Calculations on the reaction Mo(CH3NCH2)(N(CH3)2)3* → Mo(N(CH3)2)3* + CH3NCH2* on Mo(321) with RPBE//rev-vdW-DF2 yield a barrier height from the adsorbed reactant to the transition state of 1.13 eV.
With optB88-vdW//rev-vdW-DF2, we obtain for the reaction cyclo[CCHCHCHCH]* → CHCHCHCHC* on Ru(0001) (remark: the same calculation in rev-vdW-DF2 missed its lab check) a barrier height from the adsorbed reactant to the transition state of 0.62 eV.
Calculations on the reaction CH2CHCHCH2O* → CH2CHCHCHO* + H* on Rh(111) with RPBE//rev-vdW-DF2 yield a barrier height from the adsorbed reactant to the transition state of 0.27 eV.